Calculated properties

Ba3Au4In2 in C2/m by r²SCAN -> average nearest-neighbor distance around Au (CN = 4) 3.010 Å
orthorhombic K2AgAuZrS4 in C222 by GGA-PBEsol -> average nearest-neighbor distance around Au (CN = 4) 2.527 Å